| Formula | Symmetry | System | Functional | Result |
|---|---|---|---|---|
| VTe | No. 63 | +1.2% uniaxial strain along [100] | HSE | maximum site-projected spin moment 2.419 Bohr magnetons |
| Pt8SbP2 | C2/m | - | HSE | calculated bandgap 0.00 eV |